DFT results

Compound & Space group & Theory & Result \\
\hline
monoclinic Ga$_{6}$Mg$_{5}$O$_{14}$ & C2/m & r2SCAN & density 5.02 g/cm³; energy above competing phases 46 meV/atom; cohesive energy 5.05 eV/atom \\
tetragonal Ga$_{2}$Ca$_{2}$LiN$_{2}$F & I4/mmm & r2SCAN & density 3.86 g/cm³; energy above competing phases 114 meV/atom; cohesive energy 4.07 eV/atom; states at Fermi level 0.11 per eV per atom \\
monoclinic HgCsSbTe$_{3}$ & P2$_{1}$/m & r2SCAN & density 5.80 g/cm³; energy above competing phases -5 meV/atom; cohesive energy 2.26 eV/atom \\
hexagonal TaBiS$_{2}$ & P6$_{3}$/mmc & r2SCAN+rVV10 & density 8.78 g/cm³; energy above competing phases 22 meV/atom; cohesive energy 5.18 eV/atom; states at Fermi level 0.20 per eV per atom \\
orthorhombic nickel chromate & Cmcm & r2SCAN+U & density 4.19 g/cm³; energy above competing phases -105 meV/atom \\
tetragonal ordered Cd$_{0.2}$Zn$_{0.8}$O & I$\bar{4}$ & r2SCAN & density 6.00 g/cm³; energy above competing phases 33 meV/atom; cohesive energy 3.64 eV/atom \\
Hf2Nb2C3 & C2/m & r2SCAN & density 10.23 g/cm³; energy above competing phases 20 meV/atom; cohesive energy 7.77 eV/atom; states at Fermi level 0.30 per eV per atom \\
EuBe8As2P4 & Immm & r2SCAN+rVV10 & density 3.78 g/cm³; energy above competing phases 22 meV/atom; cohesive energy 4.04 eV/atom \\